| compound | system | theory | remark | result |
|---|---|---|---|---|
| bare TiN(100) | surface Ti atom (bonded to 5 N, and to N of the adsorbate; 0.2 Å above the adsorbate-free surface's top heavy atom) beside the adsorbed product of the step Zr(NMe2)4 → Zr(NMe2)3* + NMe2*, coverage 0.86 per nm² | r2SCAN+rVV10 | the program warned about the relaxation's electronic state; the product may have lower forms | min. Ti-N bond distance 2.12 Å; maximum Ti–N bond length 2.30 Å; titanium–nitrogen bond distance to the adsorbate 1.99 Å |
| adsorbate-free Ir (111) facet | Ti atom (in C4H12N2Ti; bonded to 2 N, and to 3 Ir of the surface) of the adsorbed product of the step Ti(NMe2)3* → Ti(NMe2)2* + NMe2* (earlier: Ti(NMe2)4 dissociates at its bond to NMe2), θ = 0.98 nm⁻² | r2SCAN+rVV10 | the product may have lower forms | min. Ti-N bond distance 1.93 Å; maximum Ti–N bond length 2.04 Å; minimum Ti–Ir bond distance to the substrate 2.38 Å; longest Ti–Ir bond length to the surface 2.74 Å; z − z(top heavy atom of the adsorbate-free surface) 2.0 Å |